Simulation summary

[DFT (PBEsol)] Fe2Co3Ga [P4/mmm]: unit-cell edge length a = 2.837 angstrom, c-axis length = 8.429 angstrom, calculated density = 8.768 g cm⁻³, average distance from each atom to its closest neighbor = 2.434 angstrom, minimum nearest-neighbour distance = 2.419 angstrom
[DFT (PBE)] HfTaNb2N4 [P3m1]: unit-cell edge length a = 3.015 angstrom, c-axis length = 11.14 angstrom, calculated density = 11.38 g cm⁻³, average distance from each atom to its closest neighbor = 2.215 angstrom, minimum nearest-neighbour distance = 2.195 angstrom